periodic (001) heterostructure of rutile-structured TiO2 and ZrO2, layers alternately 2 and 2 cation planes thick, unstressed I-4 cell, parent rutile coordinate system with a ≤ b by PBEsol on r²SCAN+rVV10 geometries (remark: not checked against measurements) → mean Born effective charge Z*aa of O -2.91 e, avg. O Born effective charge (BEC, bb component) -2.91 e, average c-axis Born charge of oxygen -3.44 e
reaction Ru(Me-amd)2* → Ru(CH3NC(CH3)NCH2)(Me-amd)* + H* on Ru/Si-terminated CsCl-type RuSi(110), Me-amd: N,N'-dimethylacetamidinate by rev-vdW-DF2 (remark: the barrier may be far too high, as the path may not begin at the reactant's lowest pose) → transition-state C–H bond length for the bond being broken 1.59 Å, absolute value of the transition-state imaginary frequency, frozen slab 825 cm^-1, transition-state net Bader charge of the adsorbate -0.80 e, ZPE correction to the forward barrier -0.18 eV